IrRh2Zn in I4/mmm was studied in TM, where its electronic DOS in a window of about ±0.2 eV centered on the Fermi energy equals 0.713 states/eV per atom and its avg. Fermi velocity vF equals 3.662 10⁵ m/s.
Within HSE12s, SnHgAg2S2Se2 in Fmm2, #42 is found to have an atomic volume of 26.6 Å³ per atom.
Within PBEsol, MgCaTe2 in R-3m, #166 is found to have an elastic modulus C13 of 29.77 GPa, an elastic modulus C33 of 77.39 GPa, an elastic modulus C44 of 30.01 GPa, a ν_VRH of 0.254, a longitudinal wave velocity of the polycrystalline aggregate of 4.161 km/s and a transverse elastic wave velocity in the polycrystal of 2.391 km/s.
Within PBEsol, Sn2AgNi2Pd in Cmmm, #65 is found to have a minimum optical phonon frequency ω_min at the Γ point (imaginary modes negative) of 30.60 cm^-1.
Ca2Cu2AsSb in P-6m2 (+2.4% biaxial strain in the (10-10) plane, other dimensions held) was studied in HSE06 (remark: doubtful), where its calculated lowest direct band-gap energy E_dir equals 0.331 eV.
anti-K2NiF4-type Bi2Ca4O (+4.5% shear strain between [100] and [001]) was studied in PBEsol, where its minimum optical phonon frequency ω_min at the Γ point (imaginary modes negative) equals 59.65 cm^-1.
Within LDA+SOC, HfZr4Cu in P4/mmm (on the lattice of HfZr4Ag) is found to have an electronic DOS in a window of about ±0.2 eV centered on the Fermi energy of 1.227 states/eV per atom.
Within TM, CoHf2N in Cmcm, #63 (-2.4% uniaxial strain along [010]) is found to have an atomic volume of 13.5 Å³ per atom.
GaCoRuZr in F-43m, #216 was studied in PET-OMat-S (machine-learned potential), where its minimum optical phonon frequency ω_min at the Γ point (imaginary modes negative) equals 181.3 cm^-1.
Within PBEsol, ZrHf3CN3 in Pm-3m, #221 is found to have a ν_VRH of 0.230, a longitudinal wave velocity of the polycrystalline aggregate of 6.520 km/s, a transverse elastic wave velocity in the polycrystal of 3.859 km/s and a θD from elastic constants of 560.5 K.
Ta3Mn3Ir3Al2Tl in Imm2 was studied in SCAN+rVV10, where its calculated lowest direct band-gap energy E_dir equals 0.867 eV.
Within r2SCAN, MnMo3 in Cmmm, #65 is found to have a theoretical density of 9.455 g/cm3, a mean NN distance of 2.661 Å, an a of 3.162 Å, a length of lattice vector b of 4.370 Å, a lattice parameter c of 8.714 Å and an average distance from the Mo site to its first coordination shell of 2.838 Å.
Within PET-OMAD-S (machine-learned potential), RhAl (rhodium aluminide) in P4/mmm, #123 is found to have a θD from elastic constants of 488.1 K.
Within DD-PBE0, AlGaScN3 in I4mm, #107 is found to have a calculated lowest direct band-gap energy E_dir of 1.554 eV.
SnGaK in P6_3/mmc, #194 was studied in PBEsol (remark: doubtful: the smearing may have much effect on the result), where its minimum optical phonon frequency ω_min at the Γ point (imaginary modes negative) equals 23.71 cm^-1.
Within HSE06, Ni5Pt in Cmmm, #65 (on the lattice of CoNi5) is found to have an electronic DOS in a window of about ±0.2 eV centered on the Fermi energy of 0.336 states/eV per atom, a spin polarization near EF of -41.59 % and a maximum site-projected spin moment of 1.087 Bohr magnetons.
Within PBEsol, ordered Ge0.5SiSn0.5PbC2 in P1, #1 (-1% uniaxial strain along [001]) is found to have an energy relative to the unstrained structure of 1.014 meV atom⁻¹ and a tension-positive uniaxial stress of -2.024 GPa.
ZrMg2O4 in Pbam, #55 was studied in vdW-DF-cx, where its calculated lowest direct band-gap energy E_dir equals 3.864 eV.
Within PET-OMat-S+D3(BJ) (machine-learned potential), GaInSe2Te in Cm, #8 (-0.75% biaxial strain in the (001) plane) is found to have an energy relative to the unstrained structure of 0.709 meV atom⁻¹ and an average in-plane stress (tensile positive) of -0.575 GPa.
CsBC in P-6m2, #187 was studied in PET-OMat-S (machine-learned potential) (remark: without LO-TO splitting), where its ω_max(Γ) equals 707 cm^-1.
ordered Hf0.75Ti0.25P in P3m1, #156 (at 7.5 GPa) was studied in PBEsol (remark: without LO-TO splitting), where its ω_max(Γ) equals 432 cm^-1.
Within PBEsol, SnMg7 in Fm-3m, #225 (remark: doubtful: the k-mesh, or the interpolation on it, may be too coarse) is found to have an electronic DOS in a window of about ±0.2 eV centered on the Fermi energy of 0.470 states/eV per atom.
Within r2SCAN+D3(BJ), GaKGeS4 in I-4, #82 (on the lattice of KGaSnS4) is found to have a calculated lowest direct band-gap energy E_dir of 3.161 eV.
ScNaFr2Br2Cl4 in I4/mmm, #139 was studied in PBEsol, where its θD from elastic constants equals 169.6 K.
Within LDA, Ti2NbHfN4 in I4/mmm, #139 is found to have an electronic DOS in a window of about ±0.2 eV centered on the Fermi energy of 0.434 states/eV per atom.
Zn3Ge3P3Sb2As in Cm, #8 was studied in HSE06, where its calculated band-gap energy equals 0.47 eV.
ordered W0.5Mo0.5SSe in P-6m2, #187 was studied in rVV10, where its directionally averaged hole effective mass (harmonic mean) equals 0.801 m_e, its Hill-averaged shear modulus GH equals 34.93 GPa, its Hill-averaged Young's modulus equals 86.37 GPa, its elastic modulus C11 equals 192.8 GPa and its elastic modulus C12 equals 46.45 GPa.
Within r2SCAN, ordered Hf0.5Zr0.5Mn2 in F-43m, #216 is found to have an electronic DOS in a window of about ±0.2 eV centered on the Fermi energy of 0.900 states/eV per atom, a spin polarization near EF of 61.34 % and a maximum site-projected spin moment of 1.698 Bohr magnetons.
ZrSeTe in P6_3mc, #186 was studied in BEEF-vdW, where its electronic DOS in a window of about ±0.2 eV centered on the Fermi energy equals 0.257 states/eV per atom.
Within optB88-vdW, Zn2SrP in I-4m2, #119 is found to have an electronic DOS in a window of about ±0.2 eV centered on the Fermi energy of 0.353 states/eV per atom and an avg. Fermi velocity vF of 5.599 10⁵ m/s.
ordered Cd0.25Mg0.75O in Cmmm, #65 was studied in r2SCAN, where its theoretical density equals 5.004 g/cm3, its mean NN distance equals 2.131 Å, its a equals 6.186 Å, its length of lattice vector b equals 8.718 Å, its lattice parameter c equals 3.068 Å and its ⟨d⟩ from the Cd site to its 6 NNs equals 2.278 Å.
L10 PtCo was studied in r2SCAN, where its minimum optical phonon frequency ω_min at the Γ point (imaginary modes negative) equals 156.4 cm^-1.